Task: estimate the PBE+D3 result for a substitutional As impurity at the Te site in α-gallium germanium telluride (x_As = 12.5%).
Answer: calculated gap between filled and empty levels 0.000 eV

Q: What does LDA give for a substitutional Al impurity at the Pb site (next to 5 S and 1 Se) in ordered PbS0.75Se0.25 [Cmmm, orthorhombic] (biaxial ε∥ = +1.5% in (001) ({110} in cubic indices), 25% Al)?
A: The calculated gap between filled and empty levels is 0.000 eV.

Q: What does HSE06 give for N substituting for O (site 4 of 4) in BaSrTi2O6 [Cm] (16.7% N)?
A: The calculated gap between filled and empty levels is 0.000 eV, the net spin moment of the cell is 1 μB and the largest spin moment on one atom is 0.578 μB.

Task: estimate the PBE result for In2Ga4P3As3 [P3m1].
Answer: calculated gap between filled and empty levels 0.000 eV